DFT results

- Ba2MnTaO6 [I4/mmm]: r2SCAN+U electron mass (in the ab plane) 0.36 m_e
- WPd2Pt3 [Cmmm]: r2SCAN (remark: metallic, and in good metals electrons carry most of the heat) bulk over shear modulus 2.58, longitudinal sound speed 4.64 km/s, transverse sound speed 2.35 km/s, mean sound speed 2.63 km/s, Debye temperature 317 K, minimum lattice thermal conductivity 0.85 W/(m K)
- La2Ni4ZnGe3 [P-4m2]: r2SCAN electrons per atom (filled shells, Zn 3d) 9.9, band centre from the Fermi level (filled shells, Zn 3d) -7.46 eV, electrons per atom (filled shells, Ge 4s) 1.4, band centre from the Fermi level (filled shells, Ge 4s) -8.92 eV, electrons per atom (filled shells, Ge 4p) 3.2, band centre from the Fermi level (filled shells, Ge 4p) -3.07 eV
- C5H7N3O2S [P21/c]: r2SCAN+rVV10 electron effective mass 7.50 electron masses